DFT results

compound	space group	method	formation energy per atom [eV atom⁻¹]
scheelite-type AgTcO4	I41/a	r2SCAN	-1.23
Cu$_5$S$_4$	I$\bar{4}$2m, no. 121	r2SCAN	-0.27
Ti$_2$NbSi$_2$	P4/mbm, no. 127	r2SCAN	-0.80
MnPd$_2$	Pnma, no. 62	r2SCAN	-0.45
Ba$_2$Mg$_3$H$_{10}$	C2/m, no. 12	r2SCAN	-0.47
SrLaZnRuO$_6$	Pc, no. 7	r2SCAN	-2.39
Tb4CdS2	Cmcm	r2SCAN	-1.45
SrCaCl$_2$F$_2$	P4/nmm, no. 129	r2SCAN+rVV10	-3.63
Al2SnTe	I-42d	r2SCAN+rVV10	-0.14
Ti$_3$WMo$_2$B$_4$	Amm2, no. 38	r2SCAN	-0.69
Ba$_3$Nb$_2$O$_7$	I4/mmm, no. 139	r2SCAN	-3.08
Ti$_2$NiB$_2$	Cmmm, no. 65	r2SCAN	-0.81
Ti$_5$Sn	P2$_1$/m, no. 11	r2SCAN	-0.22
InVF$_4$	C2/c, no. 15	r2SCAN+U	-2.76
CuCrTeO$_6$	P4$_2$nm, no. 102	r2SCAN+U	-1.35
ordered Ba$_{0.5}$Sr$_{0.5}$S	P4/mmm, no. 123	HSE06	-2.29